DFT results

Ag2PS4Sb (space group C2/m) | PBEsol | mean bond length between the Sb site and its 6 nearest neighbours: 2.717 Å
CuSbCl4 (space group P2/m) | PBE+D3(BJ) | mean bond length between the Sb site and its 6 nearest neighbours: 2.678 Å
Li2ScSbS4 (space group C2/m) | r2SCAN | mean bond length between the Sb site and its 6 nearest neighbours: 2.712 Å
SbSe2Te2Ti (space group Pm) | PBE | mean bond length between the Sb site and its 6 nearest neighbours: 2.901 Å